Calculations on BaPt4In (F-43m) with r²SCAN yield a colour CIELAB (L*) of 81, a colour CIELAB (a*) of -1, a colour CIELAB (b*) of 1 and a colour CIELAB (C*) of 1. With r²SCAN+rVV10, we obtain for vanadium oxide (V2O5) (C2/m, monoclinic) an electron mass (along b) of 1.3 m_e, an electron mass (at 14° from the normal to the bc plane) of 3.6 m_e and an electron mass (at 14° from c) of 7.6 m_e. Calculations on AlInHgTe2Se2 (P1, triclinic) with HSE06 yield a calculated band gap of 1.7 eV. Calculations on Pb2P2S6 (P21/c) with r²SCAN yield an electron density of states mass of 1.8 m_e, an effective density of conduction states at 300 K of 6.2e+19 per cm³, a distance to the next conduction band of 0.07 eV, a hole mass of 2.0 m_e, a hole density of states mass of 5.3 m_e and an effective density of valence states at 300 K of 3.1e+20 per cm³. With r²SCAN, we obtain for Nb2BaXe5F22 (Fmmm, orthorhombic) a volume of 19 Å³/atom. With r²SCAN, we obtain for LiBC (P63/mmc, hexagonal) an electrons per atom (filled shells, B 2p) of 2.4, an electrons per atom (filled shells, C 2p) of 3.6 and a band centre from the valence band top (filled shells, C 2p) of -3.96 eV. With r²SCAN, we obtain for BaSr2TiO5 (Immm) a bulk over shear modulus of 1.91, a longitudinal sound speed of 6.07 km/s, a transverse sound speed of 3.37 km/s, a mean sound speed of 3.76 km/s, a Debye temperature of 452 K and a minimum lattice thermal conductivity of 1.2 W/(m K). With r²SCAN, we obtain for MnNa2GeS4 (I-4, tetragonal) a mean electron effective mass of 2.60 m_e. Calculations on fergusonite NbLuO4 with r²SCAN yield an electron mass (at 9° from c) of 1.4 m_e, an electron mass (at 9° from the normal to the bc plane) of 2.1 m_e and an electron mass (along b) of 8.1 m_e. With r²SCAN, we obtain for Hf5ZrZn4 (P4/mmm) a resistivity times mean free path along worst axis of 88.4 ×10⁻¹⁶ Ω m². Calculations on cesium actinium bismuth sulfide (Cs2AcBiS4) (P2/m, monoclinic) with r²SCAN+rVV10 yield an electrons per atom (filled shells, Cs 5p) of 5.9, a band centre from the valence band top (filled shells, Cs 5p) of -7.94 eV, an electrons per atom (filled shells, Bi 6s) of 2.0, a band centre from the valence band top (filled shells, Bi 6s) of -9.44 eV, an electrons per atom (filled shells, Bi 6p) of 2.1 and an electrons per atom (filled shells, Ac 6d) of 1.8. Calculations on Ca2Pd3O8 (R-3m) with r²SCAN yield a mean Bader basin volume (Ca) of 12.4 Å³, a mean Bader basin volume (Pd) of 11.5 Å³ and a mean Bader basin volume (O) of 13.5 Å³. With HSE06, we obtain for Na2CuCrF7 (Pnma) a calculated band gap of 4.3 eV. With r²SCAN+U, we obtain for magnesium zinc nickel fluoride (MgZnNiF6) (P-31c, trigonal) a mean spins with what they induce (Ni) of 2 μB. With r²SCAN, we obtain for vanadium phosphide (VP4) (C2/c, monoclinic) a calculated band gap of 0.3 eV. With r²SCAN, we obtain for the Sc-Pd-Ag compound ScPdAg (Cmcm, orthorhombic) a field gradient Vzz (Sc) of -0.61 ×10²¹ V/m², a field gradient's asymmetry (Sc) of 0.18, a quadrupole coupling size (Sc) of 3.24 MHz, a highest NQR line (Sc) of 0.693 MHz, a field gradient Vzz (Pd) of 4.27 ×10²¹ V/m² and a field gradient's asymmetry (Pd) of 0.14.